Simulation summary

compound  space group  functional  density [g/cm^3]
PuPO  #63  DFT (r2SCAN)  9.75
Ca2NiRh3Sb4  P-4m2  DFT (r2SCAN)  7.36